Calculated properties

Task: estimate the GFN1-xTB (tight binding) result for In3P2As (space group I-4m2) (+0.8% biaxial strain in the (100) plane).
Answer: cell volume per atom 27.3 Å3/atom

Task: estimate the r2SCAN+rVV10 result for La2PtSnO6 (space group R-3).
Answer: electronic density of states near the Fermi level (within about 0.2 eV) 0.429 states/eV per atom